Ca₄DyO₁₀B₃ (010) [Cm, No. 8] by band alignment in G0W0 (on r2SCAN's bands) (remark: from the mean of two faces 0.7 eV apart; a learned potential puts a cut that couldn't be used 0.32 J/m² lower; 4f levels left out) -> ionisation energy by G0W0 at the most stable face 7.90 eV, electron affinity by G0W0 at the most stable face 0.47 eV